Computed values

1. Mg7 Pb25 S24 Se8 (space group R3m): HSE06 computed band gap 1.1 eV
2. rubidium copper iodide (RbCu2I3) (space group Cmcm): HSE06 computed band gap 3.6 eV
3. LiZnGeTaN4 (space group I-4): r2SCAN computed band gap 2.9 eV
4. Zn7Ga24O4N26 (space group Imm2): HSE06 computed band gap 2.3 eV
5. Al1 As1 Ge2 Si2 (space group P3m1): r2SCAN computed band gap 0.1 eV
6. Al2 Ca2 Dy2 Ni1 O11 Sr2 (space group C2/m): HSE06 (remark: 4f levels left out) computed band gap 4.5 eV
7. ordered Ge0.75Si0.25O2 (space group C2/m): HSE06 computed band gap 4.4 eV
8. Bi1 Na1 Se1 Te1 (space group R3m): HSE06+D3 computed band gap 1.8 eV